Calculated properties

the decomposition of surface-bound SiHCl3 to surface-bound SiHCl2 and chlorine adatom on Rh(100) was studied in harmonic transition-state theory on optB88-vdW//rev-vdW-DF2 (remark: the same calculation in rev-vdW-DF2 missed its lab check on barriers; it probably has a faster way to split; further bonds break past the saddle), where its log10 of the forward rate constant in s⁻¹ at 200 °C equals 10.9, its log10 of the forward rate constant in s⁻¹ at 300 °C equals 11.1, its log10 of the forward rate constant in s⁻¹ at 400 °C equals 11.3, its log10 of the reverse reaction rate per site in s⁻¹ at unit coverages and 300 °C equals -5.1 and its log10 of the reaction probability per gas-surface collision at 300 °C equals -0.1.

Within harmonic transition-state theory on RPBE//rev-vdW-DF2, the reaction IrCl(CO)3* → Ir(CO)3* + Cl* on Ir(111) precovered with 5.8 CO per nm² (1.03 nm² cell) (remark: the layer rearranges into a higher form than its reference, and a lower one may exist; may be too fast, as any rise to the separated fragments isn't counted) is found to have a log10 of the forward rate constant in s⁻¹ at 200 °C of 11.3, a log10 of the forward rate constant in s⁻¹ at 300 °C of 11.5, a log10 of the forward rate constant in s⁻¹ at 400 °C of 11.7 and a common logarithm of the reaction probability per surface collision from the gas phase at 300 °C, layer blocking not included of -8.5.